With DD-r2SCAN, we obtain for a lutetium-on-hafnium substitution in HfO2 (hafnium dioxide) (space group Pca2_1) (spin-polarized, total moment 2 μB at charge state +1 and 1 μB at charge state 0) (remark: the same atoms are lower as another defect) a generalized coordinate change ΔQ, charge states +1/0 of 3.40 amu^½ Å and a largest atomic displacement between the +1 and 0 charge states of 0.15 Å.

Calculations on N on Ga's site in wurtzite GaN (space group P63mc) (net spin 1 μB at charge +3 and 0 μB at charge +2) with HSE06 hybrid DFT yield a generalized coordinate change ΔQ, charge states +3/+2 of 1.93 amu^½ Å and a largest atomic displacement between the +3 and +2 charge states of 0.17 Å.